DFT results

reaction Ru(cymene)(tmm)* → Ru(cymene)* + tmm* on Ru(0001) precovered with 7.5 NH per nm², 1.59 nm² cell, cymene: p-cymene, tmm: trimethylenemethane by harmonic transition-state theory on RPBE//rev-vdW-DF2 (remark: the layer has a lower arrangement that the search missed; the layer rearranges into a lower form than its reference; only an estimate, as no saddle converged; may be too fast, as any rise to the separated fragments isn't counted) => log10 γ (reaction probability per gas-phase collision with the surface, no blocking by the layer, 300 °C) -43.9